Y3SnB (space group Pm-3m), spin-orbit: if heavy by Eliashberg theory (on r2SCAN's linear response, with PBEsol's spin-orbit correction) => r2SCAN-based isotropic Migdal–Eliashberg critical temperature corrected for spin-orbit interaction where applicable 0.0 K, anisotropic Eliashberg Tc (r2SCAN, with any spin-orbit correction) 0.0 K, r2SCAN e-ph coupling parameter λ (incl. SOC correction, if any) 0.22, α²F-weighted log-average phonon energy from r2SCAN, including any correction for SOC 19.1 meV, Sommerfeld coefficient γ (r2SCAN, SOC-corrected where applicable) 3.88 mJ/(mol K²), λ⟨ω²⟩ (r2SCAN, with any SOC correction) 238 meV²
ErMg2S3(10-13) slab (space group P-3m1) by r2SCAN => specific surface energy 0.67 J/m^2